Simulation summary

At the PBEsol level, hexagonal Zr₂InN (space group P6₃/mmc, no. 194) shows an atomic volume of 17 A^3/atom.
At the MACE-MPA-0 (machine-learned potential) level, trigonal Al₃NPAs (space group P3m1, no. 156) (under biaxial strain of -1% in the (0001) plane) (remark: without LO-TO splitting) shows a highest phonon wavenumber at q = 0 (without LO–TO splitting) of 654 cm-1.